Computed values

Compound; Symmetry; System; Functional; Local magnetic moment on Cr [μB]
CoSi2; #225; Cr-on-Co substitution; PBEsol on r²SCAN geometries; 1.18